Simulation summary

When a neutral vacant copper site (Va<sub>Cu</sub>) (next to 9 Cu, 2 La and 1 Ni) in LaNiCu<sub>11</sub> in No. 2 (26-atom cell, from the pure elements) is calculated with PBEsol, the formation energy is 1.20 eV.
When a (100)-oriented Mg<sub>2</sub>C<sub>3</sub> surface in No. 12 (9.3 Å film) is calculated with mBEEF, the electron affinity is 3.09 eV.